A neutral P-on-As antisite in Ga2AlP2As in P3m1 (24-atom cell) was studied in HSE06@PBE, where its calculated largest E<sub>g</sub> near the Fermi energy equals 2.151 eV and its calculated gap between the highest occupied and lowest unoccupied levels equals 2.151 eV.
Within PBE+D3, a neutral S vacancy in a sheet of GaS (36-atom cell) is found to have a calculated largest E<sub>g</sub> near the Fermi energy of 1.016 eV and a calculated gap between the highest occupied and lowest unoccupied levels of 1.016 eV.
Within HSE, Ga3AlAs4 in Amm2 is found to have a calculated largest E<sub>g</sub> near the Fermi energy of 1.517 eV and a calculated gap between the highest occupied and lowest unoccupied levels of 1.517 eV. Measurements on Ga0.75Al0.25As (alloy, F-43m) find a band gap of 1.81 eV (film, 300 K, direct, reflectivity).
Within GGA-PBE, the point defect As<sub>S</sub> (4-fold site) in monoclinic PbSbS<sub>2</sub>Br in C2/m, monoclinic (sublattice concentration 1/12) is found to have a calculated largest E<sub>g</sub> near the Fermi energy of 0.766 eV and a calculated gap between the highest occupied and lowest unoccupied levels of 0.000 eV.